First-principles data

| Crystal | Space group | Case | Theory | Remark | Result |
|---|---|---|---|---|---|
| a-In-Zn-O (cation ratio In:Zn = 1:3) | - | O atom (neighbours Zn at 1.90 Å (which has 4 O), Zn at 2.01 Å (4 O), Zn at 2.02 Å (4 O), In at 2.08 Å (5 O); 2.39 Å from the defect) at an O vacancy (charge +2; the missing O was bonded to 2 In and 2 Zn; nearest metals Zn at 2.1 Å, Zn at 2.5 Å, In at 2.5 Å, Zn at 2.9 Å and In at 2.9 Å) | LAK on r2SCAN geometries | such values missed their lab check; a learned potential made the glass; includes a lasting rearrangement of the glass | ¹⁷O quadrupole coupling C_Q (eQV_zz/h) -1.99 MHz; EFG asymmetry parameter η 0.24 |
| CHCHCHCHCCH on Cu(111) | - | - | rev-vdW-DF2 | - | net QTAIM charge on the adsorbate -1.05 e; adsorbate-induced work function change, one adsorbate per 0.9 nm² -0.86 eV; highest harmonic vibrational frequency of the adsorbate 3028 cm^-1 |
| initial complex formed between Ta(CH3)3Cl2 and CH3OH in the gas phase before protolytic cleavage to Ta(CH3O)(CH3)3Cl and HCl | - | singlet | PBE0-D3(BJ)//ωB97X-D3(BJ) | not checked against measurements | 298 K enthalpy referenced to the isolated reactants -25.6 kJ/mol |
| atomic I adsorbed on Ru/Si-terminated CsCl-type RuSi(110) precovered with 2.1 tmm per nm² | - | 0.97 nm² cell, tmm: trimethylenemethane | rev-vdW-DF2 | - | net QTAIM charge on the adsorbate -0.30 e; work function shift upon adsorption 0.17 eV; highest harmonic vibrational frequency of the adsorbate 108 cm^-1 |
| BiSbTe3 | P2/m | substitutional Cu on the Sb site, an ordered alloy | r2SCAN+rVV10 with HSE06 band edges | a further charge may be stable; this method missed its lab check | highest stable charge state 0.00 e; lowest stable charge state -2 e |
| alpha-quartz SiO2 | P3221 | F on O's site next to Mg on Si's site, net spin 1 μB at charge +2 and 0 μB at charge +1 | HISS | it has rearranged away from the named sites; such barriers missed their lab check, and real ones can be far lower | classical h⁺ capture barrier (CCD curve crossing, q_initial = +1) 0.04 eV; Marcus barrier for hole capture in charge state +1 0.04 eV |
| α-aluminum oxide | R-3c | substitutional Sc on the Al site, in its lowest form at each charge | r²SCAN | not checked against measurements | V_rel (q = 0) 7.8 Å³; formation energy sensitivity to equibiaxial tensile strain in the (001) plane for the defect with charge 0, ∂E_form/∂ε -220 meV/%; formation energy change per unit tensile strain under [100] uniaxial stress, defect charge 0 -78 meV/% |
| wurtzite InN | P63mc | Ti on In's site, charge +1 | GGA-PBEsol | from a small supercell, whose images affect the defect strongly | distance between Ti and its nearest N neighbour 1.95 Å; titanium–nitrogen separation for the 2nd through 4th closest neighboring nitrogen atoms 1.97 Å |
| a-Ga-Zn-O (cation ratio Ga:Zn = 1:1) | - | O atom (neighbours Ga at 1.83 Å (which has 4 O), Ga at 1.93 Å (4 O), Ga at 1.97 Å (4 O); 2.11 Å from the defect) at an O vacancy (charge +2; the missing O was bonded to 2 Ga and 1 Zn; nearest metals Ga at 1.8 Å, Zn at 2.5 Å, Ga at 2.6 Å, Ga at 2.7 Å and Ga at 3.4 Å) | r2SCAN ΔSCF | not checked against measurements; a learned potential made the glass; includes a lasting rearrangement of the glass; without the cell's charged background, about 0.2 eV higher per unit of positive charge | O 1s core-level shift (CLS) from the mean O binding energy in the pristine film 1.24 eV |
| shorted FeCAP made of (001)-oriented Pca21 Hf0.5Zr0.5O2 and Pt(111) electrodes | - | 8 cation planes thick, ordered alloy, fcc Pt strained to fit the film, abrupt single-domain model, polarization counted from cubic fluorite | PBEsol on r2SCAN+rVV10 geometries | not checked against measurements; the electrode is strained by up to 5.7%; an electrode reconstructed | out-of-plane electric field Ez inside the film (negative if antiparallel to P) 2.2 MV/cm |
| Ga vacancy with added 3 H near the interface of Si3N4 on the polar faces of Al0.25Ga0.75N | - | 3.2 Å into the Al0.25Ga0.75N from interface 1, the metal face, (0001), of Al0.25Ga0.75N against Si3N4 | TASK | one site in one model; shallow levels aren't counted | preferred charge state in the p-type limit (Fermi level at the Al0.25Ga0.75N VBM) 1 e; stable charge state for the Fermi level at the Al0.25Ga0.75N conduction band minimum 0.00 e |
| Si(100)-(2×1) surface made up of H–Si–Si–NH2 dimers with all NH2 groups on one side of the row | - | band of the Hf-N stretch of N bonded to two C and Hf (mixed with the rock of CH3 bonded to C; rock of CH3 bonded to N; the higher in wavenumber of 2 such; 2 modes per cell) at the reacting site after the step N-H* + Hf(NEtMe)4 → N-Hf(NEtMe)3* + HNEtMe, 1.2 nm² cell | rev-vdW-DF2 | not checked against measurements; the product may have lower forms | absolute IR intensity A per cell (E-field perpendicular to the surface) 2.0 km/mol |
| cubic scandia | Ia-3 | defect pair of a Sc vacancy and H in an interstitial position, charge -2, C1 symmetry | r²SCAN | - | H–O bond length at the defect 0.983 Å; d(H···O) from the defect H to the closest acceptor it faces 1.931 Å; total spin magnetic moment 0 Bohr magnetons |
| hydroxylated monoclinic ZrO2 (-111) facet with 4.5 μ-OH groups per nm² | - | O atom (bonded to C and Hf, and to Zr of the surface) of intact adsorbed Hf(MeCp)2Me(OMe), coverage 0.75 per nm² | r2SCAN ΔSCF on r2SCAN+rVV10 geometries | not checked against measurements | core-level O 1s binding-energy shift (relative to O bonded to C and Hf in gaseous Hf(MeCp)2Me(OMe)) -0.66 eV; initial-state part of the O 1s shift (relative to O bonded to C and Hf in gaseous Hf(MeCp)2Me(OMe)) 0.41 eV; final-state (screening) part of the O 1s shift (relative to O bonded to C and Hf in gaseous Hf(MeCp)2Me(OMe)) -1.07 eV |
| MoOCl4 adsorbed on Mo(321) already carrying 5.4 Si adatoms per square nanometre | - | 1.11 nm² cell | rev-vdW-DF2 | it may split as it lands | minimum adsorbate–surface Mo–Si distance 2.49 Å; minimum Mo-Mo bond length between adsorbate and surface 2.80 Å; minimum adsorbate–surface Cl–Mo distance 2.46 Å; minimum adsorbate–surface Cl–Si distance 2.28 Å; minimum adsorbate–surface O–Mo distance 2.04 Å; longest intra-adsorbate Mo-Cl bond length 2.60 Å |
| ferroelectric orthorhombic hafnia | - | defect pair of substitutional Si on the Hf site and an O vacancy, charge +1, spin 1/2, on the O site with 4 Hf at a mean 2.18 Å, about C1 symmetry, nucleus: Hf with 6 O at 2.02 to 2.26 Å, with the most spin | DD-PBE0 on HSE06 geometries | the electron may be partly the host's own | Voronoi spin population of the atom 0.296 electrons |
| 4H-SiC | P63mc | C on Si's site next to F on C's site, 4H polytype, charge -1, on the C site with 4 Si at 1.88 to 1.90 Å and the Si site with 4 C at 1.89 to 1.90 Å | r²SCAN | such values missed their lab check; the frozen core may make Si's shifts 10 to 20% too large | initial-state Si 2p core-level binding-energy shift relative to the perfect crystal (single atom 2.7 Å from the defect center, lower value of the 2 inequivalent sites at that distance) -0.29 eV; initial-state Si 2p core-level shift (CLS, binding-energy scale) from pristine bulk for one atom in the shell 2.7 Å from the defect center, higher in value of the shell's 2 site classes 0.22 eV; initial-state chemical shift of the silicon 2p binding energy for one atom 2.8 Å from the centre of the defect, referenced to the perfect lattice -0.27 eV; initial-state Si 2p BE shift vs. the perfect crystal (avg. of 2 atoms, 2.9 Å from defect center) -0.29 eV; initial-state chemical shift of the silicon 2p binding energy for one atom 3.3 Å from the centre of the defect, referenced to the perfect lattice -0.62 eV; initial-state Si 2p BE shift vs. the perfect crystal (avg. of 2 atoms, 3.5 Å from defect center) -0.56 eV |
| Al adatom on Nb(110) | - | - | r2SCAN+rVV10 | - | distance to the closest Nb atom at the transition state for the easiest surface hop 2.62 Å; height above the topmost atom of the clean surface at the saddle point of the lowest-barrier hop 2.01 Å; Bader charge at the saddle point for the most favorable hop -0.01 e; unsigned Hirshfeld spin moment of the adatom in the transition state for the easiest hop 0.00 Bohr magnetons |
| bare TiSi2 (001) substrate (C54 phase) | - | surface Ti atom (bonded to 8 Si, and to N of the adsorbate; 0.1 Å above the adsorbate-free surface's top heavy atom; one of 2 alike) beside intact adsorbed HfCp(NMe2)3, coverage 0.64 per nm² | r2SCAN+rVV10 | the thin slab distorts; the surface is metastable, as it has a lower form; partly dissociated, with a bond stretched by over 18%; at best metastable, as a reacted form is lower | min. Ti-Si bond distance 2.66 Å; d_max(Ti–Si) 2.89 Å; Ti(surface)-N(adsorbate) bond distance 2.17 Å |
| P-4m2 phase of InAlP2 with cadmium substituted for 6.25% of its indium atoms (6.8×10²⁰ dopants per cm³) | - | ordered alloy, periodic array of neutral dopants, at the undoped r2SCAN lattice, no spin-orbit coupling | HSE06 on r2SCAN geometries | not checked against measurements | dopant scattering strength for holes 0.19 eV from the band edge at scattering vector 0.55 Å⁻¹, as rms matrix element times cell volume 88 eV Å³ |
| clean (110) facet of RuO2 | - | ordered monolayer of the thiol C12H26S (R-SH → RS* + H*, R = dodecyl, H* on a surface anion) | rev-vdW-DF2 | not checked against measurements; r2SCAN+rVV10's magnetism here may be an artefact; a small difference, which magnifies errors; at one density or more, without spin, though the layer may be magnetic | differential reaction energy per molecule from 2.55 to 3.40 molecules/nm² (negative = favorable) -2.2 eV |
| HBr adsorbed on bare InAs(110) | - | coverage 0.64 per nm², reacted: split into Br (on In) and H (on As), 1 Br-H bond opened | ωB97M-V//r2SCAN+rVV10 | the same calculation in r2SCAN+rVV10 missed its lab check; other products may be lower | reactive adsorption energy from the gas (negative if exothermic) -1.28 eV |
| hexagonal La2O3 | P-3m1 | Y on La's site next to Zr on La's site, in its lowest form at each charge | HSE | its two charges lie on unlike sites or axes; not checked against measurements | (1+/1−) level relative to the valence band maximum 4.76 eV; pressure dependence of the (+1/-1) level above EV, d(ET − EV)/dP 11 meV/GPa; shift per unit pressure of the (+1/-1) trap depth measured from the conduction band edge, EC − ET -6 meV/GPa |
| one H2O molecule incorporated in a-Ga2O3 (intact or as two OH groups) | - | - | HSE | a learned potential made the glass; not checked against measurements, and a related check on crystals missed | standard deviation over sites beside voids of the energy of two hydroxyls relative to the undissociated molecule 0.33 eV |
| a-In-Zn-O (cation ratio In:Zn = 2:1) | - | O atom (of a hydroxyl; neighbours Zn at 1.96 Å (which has 4 O), Zn at 1.97 Å (4 O), In at 2.46 Å (5 O); H at 0.973 Å; 0.97 Å from the defect) at interstitial H (charge -1; as a hydroxyl; nearest metals Zn at 2.3 Å, Zn at 2.4 Å, Zn at 2.7 Å, In at 2.7 Å and In at 3.0 Å) | HSE06 ΔSCF on r2SCAN geometries | a learned potential made the glass; it may ionize in a larger cell; metals trap two of the electrons, and in HSE06 such forms are almost never as stable as charge +1; without the cell's charged background, about 0.2 eV higher per unit of positive charge | O 1s core-level shift (CLS) from the mean O binding energy in the pristine film 1.83 eV |
| CH3CH2OH* → CH3CH2O* + H* on Ru(0001) precovered with 9.8 CO/nm² | - | 1.02 nm² cell | harmonic transition-state theory on optB88-vdW//rev-vdW-DF2 | the same calculation in rev-vdW-DF2 missed its lab check on clean surfaces' barriers; the barrier may be too high, as the path starts above the reactants' lowest state | log₁₀ of the forward rate constant kf (s⁻¹) at 200 °C 3.3; log₁₀ of the forward rate constant kf (s⁻¹) at 300 °C 5.1; log₁₀ of the forward rate constant kf (s⁻¹) at 400 °C 6.3; log10 of the reverse rate constant in s⁻¹ at 300 °C, per site at unit coverages 1.4 |
| a-In-Ga-O (cation ratio In:Ga = 1:2) | - | Ga atom (bonded to 4 O; 3.50 Å from the defect) (the lower in coupling of 2 such) at an O vacancy holding two H (charge +2; as one H on metal and a hydroxyl; the missing O was bonded to 2 In and 1 Ga; nearest metals Ga at 1.9 Å, In at 2.7 Å, Ga at 3.0 Å, Ga at 3.2 Å and In at 3.4 Å) | LAK on r2SCAN geometries | such values missed their lab check; a learned potential made the glass | ⁷¹Ga quadrupolar coupling constant C_Q 17.4 MHz |
| Al2O3 on the As-terminated (001) face of In0.5Ga0.5As | - | added F atom (bonded to 1 Al at 1.77 Å; 0.5 Å into the amorphous Al2O3 from the interface) at an As dangling bond (backed by one Al, one Ga and one In) with added F (charge -2; 0.1 Å into the In0.5Ga0.5As from the interface) in a stack | HSE06 ΔSCF | atoms' shifts narrowly missed their lab check; one small model of the interface; the alloy is an ordered stand-in; the passivant doesn't stay bonded at the defect; the defect has rebonded away from its first site | F 1s BE referenced to the In0.5Ga0.5As VBM (calibrated to a single experimental peak) 684.35 eV |
| an extra Sb atom in amorphous W39Si23N38 | - | relaxed from the largest voids, mean over sites | r²SCAN | a learned potential made the glass | electrons lost by Sb at the lowest-barrier hop's transition state (Bader analysis) 0.33 e; atoms-in-molecules (AIM) volume of Sb at the saddle of the easiest diffusion jump 21.6 Å³; Sb magmom at the transition state of the easiest hop 0 Bohr magnetons; minimum Sb–neighbour separation at the saddle point of the most facile hop 2.40 Å |
| C | Fd-3m | Se on C's site, charge +1, spin 1/2, about Cs symmetry, nucleus: C with 3 C at 1.52 to 1.53 Å and 1 Se at 1.84 Å, 1.84 Å from the atom with the most spin | HSE | - | smallest-magnitude principal value of the ¹³C hyperfine tensor 68.4 MHz; principal ¹³C hyperfine coupling constant of intermediate magnitude 68.4 MHz; largest-magnitude principal value of the ¹³C hyperfine tensor 78.3 MHz; core-polarization contribution to the ¹³C isotropic hyperfine coupling constant -1.91 MHz |
| gas-phase dissociative electron attachment e⁻ + SeMe(OtBu) → Se(OtBu)⁻ + CH3 | - | - | B2GP-PLYP-D3(BJ)//ωB97X-D3(BJ) | not checked against measurements | thermochemical threshold at 0 K 0.69 eV |
| grain boundary diffusion of B along the Σ7 (321)[-111] symmetric tilt boundary in fcc Rh | - | - | GGA-PBEsol | the same calculation in r2SCAN missed its lab check | relative energy of substitutional B, referenced to the most stable B state there 0.99 eV; relative energy of interstitial B, referenced to the most stable B state there 0.00 eV |